Simulation summary

Within r2SCAN, triclinic CeHf3O8 (P-1) (absolute temperature 300 K) is found to have a cubic anharmonic force as a percentage of the harmonic force at classical thermal displacements of 13, a % of heat-carrying phonon scattering from 4ph processes of 7 and a wave-like tunneling share of κL in percent of 18. Within r2SCAN, tetragonal Ti2Cu (I4/mmm) (absolute temperature 600 K) is found to have a cubic anharmonic force as a percentage of the harmonic force at classical thermal displacements of 18, a % of heat-carrying phonon scattering from 4ph processes of 19 and a wave-like tunneling share of κL in percent of 6. Ba5Te4Se (Immm) (at 300 K) was studied in r2SCAN+rVV10, where its cubic anharmonic force as a percentage of the harmonic force at classical thermal displacements equals 21, its % of heat-carrying phonon scattering from 4ph processes equals 17 and its wave-like tunneling share of κL in percent equals 6. Within r2SCAN, orthorhombic K2Li14Pb3O14 (Immm) (absolute temperature 300 K) is found to have a cubic anharmonic force as a percentage of the harmonic force at classical thermal displacements of 20, a % of heat-carrying phonon scattering from 4ph processes of 11 and a wave-like tunneling share of κL in percent of 30. hexagonal Ba5Ru2O9Br2 (P6_3/mmc) (absolute temperature 300 K) was studied in r2SCAN, where its cubic anharmonic force as a percentage of the harmonic force at classical thermal displacements equals 17, its % of heat-carrying phonon scattering from 4ph processes equals 13 and its wave-like tunneling share of κL in percent equals 14. monoclinic samarium phosphate (absolute temperature 300 K) was studied in r2SCAN, where its cubic anharmonic force as a percentage of the harmonic force at classical thermal displacements equals 13, its % of heat-carrying phonon scattering from 4ph processes equals 7 and its wave-like tunneling share of κL in percent equals 9. Within r2SCAN, BaSr2CuF8 (P-1) (at 300 K) is found to have a cubic anharmonic force as a percentage of the harmonic force at classical thermal displacements of 22, a % of heat-carrying phonon scattering from 4ph processes of 13 and a wave-like tunneling share of κL in percent of 24. Within r2SCAN, ZnMnSeS (R3m) (at 300 K) is found to have a cubic anharmonic force as a percentage of the harmonic force at classical thermal displacements of 22, a % of heat-carrying phonon scattering from 4ph processes of 16 and a wave-like tunneling share of κL in percent of 1. hexagonal BaGeTeO6 (P-6c2) (absolute temperature 600 K) was studied in r2SCAN, where its cubic anharmonic force as a percentage of the harmonic force at classical thermal displacements equals 18, its % of heat-carrying phonon scattering from 4ph processes equals 8 and its wave-like tunneling share of κL in percent equals 8. Within r2SCAN, rhombohedral Cu3TaSe3S (R3m) (absolute temperature 600 K) is found to have a cubic anharmonic force as a percentage of the harmonic force at classical thermal displacements of 26, a % of heat-carrying phonon scattering from 4ph processes of 17 and a wave-like tunneling share of κL in percent of 4. Within r2SCAN, cubic TiMnIrGe (F-43m) (absolute temperature 300 K) is found to have a cubic anharmonic force as a percentage of the harmonic force at classical thermal displacements of 12, a % of heat-carrying phonon scattering from 4ph processes of 4 and a wave-like tunneling share of κL in percent of 0.00. Within r2SCAN+U, orthorhombic FrNiCoF6 (Imma) (absolute temperature 300 K) is found to have a cubic anharmonic force as a percentage of the harmonic force at classical thermal displacements of 23, a % of heat-carrying phonon scattering from 4ph processes of 20 and a wave-like tunneling share of κL in percent of 31. Within r2SCAN, orthorhombic Nd3RuO7 (Amm2) (absolute temperature 300 K) is found to have a cubic anharmonic force as a percentage of the harmonic force at classical thermal displacements of 15, a % of heat-carrying phonon scattering from 4ph processes of 19 and a wave-like tunneling share of κL in percent of 31. tetragonal Sr2FeO3Br (P4/nmm) (absolute temperature 300 K) was studied in r2SCAN+U+rVV10, where its cubic anharmonic force as a percentage of the harmonic force at classical thermal displacements equals 16, its % of heat-carrying phonon scattering from 4ph processes equals 9 and its wave-like tunneling share of κL in percent equals 7. Within r2SCAN+rVV10, monoclinic PtSe4 (P2_1/c) (absolute temperature 300 K) is found to have a cubic anharmonic force as a percentage of the harmonic force at classical thermal displacements of 17, a % of heat-carrying phonon scattering from 4ph processes of 7 and a wave-like tunneling share of κL in percent of 1. monoclinic Li5TaO5 (C2/c) (absolute temperature 300 K) was studied in r2SCAN, where its cubic anharmonic force as a percentage of the harmonic force at classical thermal displacements equals 18, its % of heat-carrying phonon scattering from 4ph processes equals 9 and its wave-like tunneling share of κL in percent equals 20. Ca2PI (R-3m) (at 300 K) was studied in r2SCAN+rVV10, where its cubic anharmonic force as a percentage of the harmonic force at classical thermal displacements equals 18, its % of heat-carrying phonon scattering from 4ph processes equals 12 and its wave-like tunneling share of κL in percent equals 2. full-Heusler Fe2TiGe (Fm-3m) (absolute temperature 300 K) was studied in r2SCAN, where its cubic anharmonic force as a percentage of the harmonic force at classical thermal displacements equals 10, its % of heat-carrying phonon scattering from 4ph processes equals 9 and its wave-like tunneling share of κL in percent equals 0.00. rhombohedral KYO2 (R-3m) (absolute temperature 600 K) was studied in r2SCAN, where its cubic anharmonic force as a percentage of the harmonic force at classical thermal displacements equals 25, its % of heat-carrying phonon scattering from 4ph processes equals 15 and its wave-like tunneling share of κL in percent equals 6. monoclinic Bi2CoSnO6 (P2_1/c) (absolute temperature 300 K) was studied in r2SCAN+U, where its cubic anharmonic force as a percentage of the harmonic force at classical thermal displacements equals 15, its % of heat-carrying phonon scattering from 4ph processes equals 32 and its wave-like tunneling share of κL in percent equals 42. Within r2SCAN, Sc4Zr3O12 (P-1) (at 600 K) is found to have a cubic anharmonic force as a percentage of the harmonic force at classical thermal displacements of 19, a % of heat-carrying phonon scattering from 4ph processes of 24 and a wave-like tunneling share of κL in percent of 53. Within r2SCAN+rVV10, SrAl2Te2Se2 (Cccm) (at 300 K) is found to have a cubic anharmonic force as a percentage of the harmonic force at classical thermal displacements of 18, a % of heat-carrying phonon scattering from 4ph processes of 18 and a wave-like tunneling share of κL in percent of 10. orthorhombic LaPS (Pnma) (absolute temperature 300 K) was studied in r2SCAN, where its cubic anharmonic force as a percentage of the harmonic force at classical thermal displacements equals 17, its % of heat-carrying phonon scattering from 4ph processes equals 4 and its wave-like tunneling share of κL in percent equals 2. Within r2SCAN+rVV10, ScPS4 (P-1) (at 600 K) is found to have a cubic anharmonic force as a percentage of the harmonic force at classical thermal displacements of 23, a % of heat-carrying phonon scattering from 4ph processes of 12 and a wave-like tunneling share of κL in percent of 14. Within r2SCAN+U, BaCrF5 (P212121) (at 600 K) is found to have a cubic anharmonic force as a percentage of the harmonic force at classical thermal displacements of 27, a % of heat-carrying phonon scattering from 4ph processes of 19 and a wave-like tunneling share of κL in percent of 50. Within r2SCAN, monoclinic Ag2Ga2GeO6 (C2/m) (absolute temperature 300 K) is found to have a cubic anharmonic force as a percentage of the harmonic force at classical thermal displacements of 14, a % of heat-carrying phonon scattering from 4ph processes of 13 and a wave-like tunneling share of κL in percent of 3. Within r2SCAN+rVV10, hexagonal ordered In0.25Ga0.75Se (P6_3mc) (absolute temperature 600 K) is found to have a cubic anharmonic force as a percentage of the harmonic force at classical thermal displacements of 26, a % of heat-carrying phonon scattering from 4ph processes of 18 and a wave-like tunneling share of κL in percent of 1. rhombohedral RbPt2S3 (R-3m) (absolute temperature 600 K) was studied in r2SCAN, where its cubic anharmonic force as a percentage of the harmonic force at classical thermal displacements equals 23, its % of heat-carrying phonon scattering from 4ph processes equals 23 and its wave-like tunneling share of κL in percent equals 13. CaPdPt2O6 (Cmmm) (at 300 K) was studied in r2SCAN, where its cubic anharmonic force as a percentage of the harmonic force at classical thermal displacements equals 13, its % of heat-carrying phonon scattering from 4ph processes equals 5 and its wave-like tunneling share of κL in percent equals 0.00. Ti3P-type Ta3Ge (absolute temperature 600 K) was studied in r2SCAN, where its cubic anharmonic force as a percentage of the harmonic force at classical thermal displacements equals 16, its % of heat-carrying phonon scattering from 4ph processes equals 5 and its wave-like tunneling share of κL in percent equals 8. trigonal MgPdTeO6 (P-31c) (absolute temperature 600 K) was studied in r2SCAN, where its cubic anharmonic force as a percentage of the harmonic force at classical thermal displacements equals 18, its % of heat-carrying phonon scattering from 4ph processes equals 9 and its wave-like tunneling share of κL in percent equals 6. monoclinic GaCrS3 (C2/c) (absolute temperature 600 K) was studied in r2SCAN, where its cubic anharmonic force as a percentage of the harmonic force at classical thermal displacements equals 23, its % of heat-carrying phonon scattering from 4ph processes equals 16 and its wave-like tunneling share of κL in percent equals 10.